First-principles data

CNTi$_{2}$ in R$\bar{3}$m, no. 166, (11$\bar{2}$0) slab, 7.6-Å-thick slab
functional: GGA-PBE
mean nearest-neighbour (NN) spacing: 2.059 angstrom
film thickness (nucleus to nucleus): 6.117 angstrom
shortest interatomic distance: 1.996 angstrom

SiSn in Ama2, no. 40, neutral Sn vacancy (next to 2 Si and 2 Sn), 48-atom cell, Sn-rich growth conditions
functional: r²SCAN
formation energy: 0.40 eV

ferroelectric lithium metaniobate, substitutional Ta impurity at the Nb site, 1 in every 8 substituted
functional: HSE06@PBE
theoretical width of the largest electronic gap close to E$_{F}$: 5.498 eV
theoretical HOMO-LUMO gap: 5.498 eV
experiment: undoped LiNbO3 (R3c): optical gap 3.8 eV (optical absorption)

BaO$_{2}$Sn in P4mm, no. 99
functional: GGA-PBEsol
a-axis length: 4.269 angstrom
unit cell dimension c: 3.969 angstrom

AlInN$_{8}$Sc$_{2}$Y$_{4}$ in Pm, no. 6
functional: GGA-PBE
volumetric mass density: 5.606 g/cm3
mean nearest-neighbour (NN) spacing: 2.289 angstrom
a-axis length: 5.779 angstrom
lattice parameter b: 3.344 angstrom
unit cell dimension c: 10.90 angstrom
angle between the a and c axes of the conventional cell: 100.5 deg

AlAs$_{2}$BInP in C222$_{1}$, no. 20
functional: PBE+D3
theoretical electronic band gap: 0.51 eV

Ba$_{2}$CaMoO$_{6}$ in Fm$\bar{3}$m, no. 225, (110) slab, 12.0-Å-thick slab
functional: GGA-PBE
theoretical E$_{g}$ (direct): 2.210 eV

h-BN-type magnesium monoxide, (11$\bar{2}$0) slab, 7.0-Å-thick slab
functional: HSE06@PBE
ionization potential (IP): 6.61 eV
experiment: MgO (Fm-3m): ionisation energy 6.7 eV (MIES)

C$_{2}$Hf$_{3}$N$_{4}$W$_{3}$ in P321, no. 150
functional: GGA-PBE
density of states N(E) averaged over approximately E$_{F}$ ± 0.4 eV: 0.322 states/eV per atom

HfSnSi2O8 in I-4m2
functional: GGA-PBEsol
volumetric mass density: 6.213 g/cm3
mean nearest-neighbour (NN) spacing: 1.713 angstrom
a-axis length: 6.541 angstrom
unit cell dimension c: 6.014 angstrom
average bond length from Hf to its 8 closest atoms: 2.167 angstrom
average bond length from Sn to its 8 closest atoms: 2.190 angstrom

Cu2Al3 in P-3m1
functional: LDA
remark: doubtful: it includes the strain energy of another functional's geometry
formation energy per atom: -0.18 eV atom⁻¹

MgTa$_{2}$O$_{6}$ (magnesium ditantalate) in Pmn2$_{1}$, no. 31, substitutional N impurity at the O site (site 4 of 4), 1 in every 24 substituted
functional: SevenNet-l3i5 (machine-learned potential)
energy of substitution: 4.92 eV